compound & symmetry & system & theory & mean distance to the nearest neighbour [Å] & distance between the film's outermost nuclei [Å] & shortest distance between two atoms [Å] \\
\hline
4H-Au & P63/mmc & (0001) surface, 11.9 Å film & GGA-PBEsol & 2.868 & 9.540 & 2.868 \\
Hf2Ti2CN & Cmmm & (010) surface, 7.6 Å film & GGA-PBE & 2.154 & 6.754 & 2.111 \\
rhombohedral CdSiP2 & R3m & (11-20) facet, t_film = 7.8 Å & GGA-PBEsol & 2.271 & 7.143 & 2.145 \\
ε-Ag3Sn & Pmmn & (100) surface, 7.3 Å film & GGA-PBE & 2.980 & 5.127 & 2.914 \\